Simulation summary

Within DFT (r2SCAN), CuO (space group #180) is found to have a calculated E_gap of 0.42 eV.
Fe3Li3O12Te2 (space group #1) was studied in r2SCAN+U, where its magnetic moment per atom equals 0.25 Bohr magnetons per atom.